HSE06 predicts that Cu2Pd5Cr in No. 139 (on the lattice of CrNi5Cu2) (remark: doubtful: it relaxed to a cell whose proportions differ from the given one's by over 8%) has a calculated band gap of 0.00 eV.
r²SCAN predicts that Pd2Ni2Ba2Sb3 in No. 119 has a density of states within about 0.2 eV of the Fermi level of 0.535 states/eV per atom, a shear modulus (Hill average) of 29.38 GPa, a Young's modulus (Hill average) of 77.47 GPa, an elastic constant C11 of 111.2 GPa, an elastic constant C12 of 44.31 GPa and an elastic constant C13 of 52.77 GPa.
BEEF-vdW predicts that Ni2CoRuSi8 in No. 166 has a calculated band gap of 0.00 eV.
rev-vdW-DF2 predicts that AuLi3I4 in No. 38 has a hole mass (harmonic mean over directions) of 0.683 m_e.
LDA predicts that W4Ir2PtAg in Pmm2 (+1% biaxial strain in the (001) plane) has a density of states within about 0.2 eV of the Fermi level of 0.546 states/eV per atom.
CHGNet 0.3.0 (machine-learned potential) predicts that B20 MnSi in No. 198 (+0.5% biaxial strain in the (110) plane) has an energy relative to the unstrained cell of 0.334 meV/atom and a mean in-plane stress, positive in tension of 0.765 GPa.
SevenNet-l3i5 (machine-learned potential) predicts that ScGaAl2N4 in Pm (Pm order with 62% unlike pairs) has an energy relative to the Pm order with 46% unlike pairs of -21.97 meV/atom.
PET-OMat-S (machine-learned potential) predicts that Ru4Co5 in No. 139 has a bulk modulus of 179 GPa.